{"formula": "Pb₃SSe₂ (010)", "sg": "Immm, no. 71", "case": "6.0 Å film", "xc": "r²SCAN", "avg. NN distance r_NN [Å]": 2.749, "geometric slab thickness excluding atomic radii [Å]": 3.054, "shortest interatomic distance [Å]": 2.664}
{"formula": "Ni₂AsBi (11-20)", "sg": "P-6m2, no. 187", "case": "7.6 Å film", "xc": "GGA-PBEsol", "avg. NN distance r_NN [Å]": 2.413, "geometric slab thickness excluding atomic radii [Å]": 6.215, "shortest interatomic distance [Å]": 2.320}
{"formula": "fluorite-type AuGa₂ (111)", "case": "10.7 Å film", "xc": "GGA-PBE", "avg. NN distance r_NN [Å]": 2.687, "geometric slab thickness excluding atomic radii [Å]": 8.965, "shortest interatomic distance [Å]": 2.672}
{"formula": "Co", "case": "film, in (001) orientation,, about 9 Å thick, with Cu for the outermost Co", "xc": "GGA-PBEsol", "avg. NN distance r_NN [Å]": 2.444, "thickness d from the bottommost to the topmost atom [Å]": 6.960, "nearest-neighbor distance between a substituted site and the rest of the film [Å]": 2.483}
{"formula": "MgZn₄S₅ (11-20)", "sg": "R3m, no. 160", "case": "5.8 Å film", "xc": "GGA-PBE", "avg. NN distance r_NN [Å]": 2.307, "geometric slab thickness excluding atomic radii [Å]": 4.262, "shortest interatomic distance [Å]": 2.265}
{"formula": "TaNbC2", "sg": "R-3m", "case": "(10-10) surface, 4.6 Å film", "xc": "GGA-PBE", "avg. NN distance r_NN [Å]": 2.058, "geometric slab thickness excluding atomic radii [Å]": 3.441, "shortest interatomic distance [Å]": 2.015}
{"formula": "chalcopyrite AgGaTe₂ (110)", "case": "6.7 Å film", "xc": "GGA-PBEsol", "avg. NN distance r_NN [Å]": 2.608, "geometric slab thickness excluding atomic radii [Å]": 5.237, "shortest interatomic distance [Å]": 2.531}
{"formula": "α-GeTe (11-20)", "sg": "R3m, no. 160", "case": "10.4 Å film", "xc": "GGA-PBEsol", "avg. NN distance r_NN [Å]": 2.720, "geometric slab thickness excluding atomic radii [Å]": 8.227, "shortest interatomic distance [Å]": 2.631}
{"formula": "Pt₂PBr", "sg": "R3m, no. 160", "case": "isolated sheet, 1 layer", "xc": "PBE+D3(BJ)", "avg. NN distance r_NN [Å]": 2.459, "thickness d from the bottommost to the topmost atom [Å]": 3.603, "a [Å]": 3.795}
{"formula": "β-Ga2O3", "sg": "C2/m", "case": "(001) surface, 11.4 Å film", "xc": "GGA-PBE", "avg. NN distance r_NN [Å]": 1.871, "geometric slab thickness excluding atomic radii [Å]": 10.51, "shortest interatomic distance [Å]": 1.814}
{"formula": "α-MgCl₂", "case": "isolated sheet, 3 layers", "xc": "PBE+D3(BJ)", "avg. NN distance r_NN [Å]": 2.501, "thickness d from the bottommost to the topmost atom [Å]": 14.48, "average layer-to-layer distance [Å]": 5.862}
{"formula": "RuO₂ (001)", "sg": "P4₂/mnm, no. 136", "case": "7.7 Å film", "xc": "GGA-PBEsol", "avg. NN distance r_NN [Å]": 1.880, "geometric slab thickness excluding atomic radii [Å]": 6.016, "shortest interatomic distance [Å]": 1.827}